DFT results

formula & symmetry & case & method & result \\
\hline
BaCaZnSb2 & Cmc21 & - & DFT (PBEsol) & incompressibility 40 GPa \\
InAl5N4As2 & R3 & +1.6% biaxial strain in the (0001) plane & DFT (r2SCAN) & (0001) out-of-plane strain -0.880 % \\